Simulation summary

[r2SCAN] monoclinic NaCuFe2S4 [Cm]: volume = 22.0 Å³/atom
[r2SCAN+D4] (SCl3)(SO3Cl) [P-1]: volume = 20.8 Å³/atom